Simulation summary

HfNb$_{2}$Mo$_{3}$N$_{6}$ (space group No. 189) by PET-OMat-S (machine-learned potential) => transverse elastic wave velocity in the polycrystal 4.428 km/s, Debye temperature Θ$_{D}$ from the average sound velocity 664.2 K
Ba2ZrTiO6 (space group Fm-3m), neutral Zr interstitial, 30-atom cell by LDA+U (remark: doubtful) => net μ$_{spin}$ per cell 0.006 Bohr magnetons
Y$_{2}$HfZrO$_{7}$ (space group No. 74) by PBE (remark: doubtful) => harmonic mean of the directional hole effective masses 0.810 m_0
PtSb$_{2}$ (space group No. 164), (11-20) surface plane, thickness t = 9.8 Å by PBEsol => mean nearest-neighbour (NN) spacing 2.629 Å, separation of the film's two opposite outermost atomic planes 7.559 Å, shortest interatomic distance d$_{min}$ 2.602 Å